First-principles data

Task: estimate the DFT-HSE06 result for tetragonal CuPd2V (P4/mmm, tetragonal).
Answer: c13 138.4 GPa, c33 235.1 GPa, c44 93.45 GPa, Poisson's ratio (Voigt–Reuss–Hill average) 0.329, vL (polycrystal) 5.189 km s⁻¹ and transverse elastic wave velocity in the polycrystal 2.617 km s⁻¹

Task: estimate the DFT-r2SCAN result for hexagonal SnZnZr (P6_3/mmc, hexagonal).
Answer: formation energy from the elements -0.27 eV/atom

Task: estimate the MACE-MPA-0 (machine-learned potential) result for tetragonal Cd2Pt2La (I4/mmm, tetragonal).
Answer: atomic volume 22.6 Å³/atom

Task: estimate the DFT (LDA) result for NbRuRhGa (F-43m).
Answer: minimum optical phonon frequency ω_min at the Γ point (imaginary modes negative) 151.4 1/cm